DFT results

V4NbSi4 (I4/m) / WC / electronic DOS in a window of about ±0.2 eV centered on the Fermi energy 0.851 states/eV per atom
SrLaNi2N2 (P-4m2) / r²SCAN (remark: without LO-TO splitting) / highest phonon wavenumber at q = 0 (without LO–TO splitting) 674 1/cm